First-principles data

formula	system	functional	remark	maximum of the total ionization cross section σ_ion(E) for electron collisions [Å²]	electron impact energy at maximum σ_ion [eV]
gaseous MoO2(NH2)	name: amidodioxomolybdenum	binary-encounter-Bethe (BEB) theory on G0W0 levels//ωB97X-D3(BJ)	not checked against measurements	10.6	86